Calculated properties

C10H10F6IN2P [C2/m] by HSE06+D3(BJ) (remark: doubtful: it includes the strain energy of another functional's geometry) → formation energy per atom -0.70 eV/atom
CBrN [Pmmn] by HSE06+BSE → binding energy of the first direct exciton 2.497 eV, photon energy of the first optically allowed exciton resonance 4.045 eV, n_BSE(589 nm) 1.786